Calculated properties

HSE06+D3(BJ)-ATM predicts that a 2D sheet of BiInSe3 (at an in-plane biaxial strain of -0.8%) (remark: doubtful) has an electron affinity of 4.9 eV.

PBE predicts that a (11-20)-oriented surface of MgZnO2 [R-3m] (4.5 Å thick) has an electron affinity of 4.1 eV.

HSE06 gives a (1 0 0)-oriented surface of In3PAsSb [Imm2] (4.4 Å thick) an electron affinity of 3.4 eV.

PBE+D3 gives a (10-11)-oriented surface of corundum-type In2S3 (5.5 Å thick) an electron affinity of 4.7 eV.

PBE+D3(BJ) gives a 2D sheet of rhombohedral WS2 (N = 4 layers) (remark: doubtful) an electron affinity of 3.9 eV.

PBE0 predicts that a (11-20)-oriented surface of geikielite (MgTiO3) (10.2 Å thick) has an electron affinity of 3.0 eV.

vdW-DF-cx predicts that a (11-20)-oriented surface of PbCdSSe [R3m] (4.1 Å thick) has an electron affinity of 3.2 eV.

PBE predicts that a (1 1 0)-oriented surface of 3C-AlN (14.0 Å thick) has an electron affinity of 3.0 eV. Measurements on AlN (phase not stated) find an electron affinity of 1.9 eV (clean surface, approximate).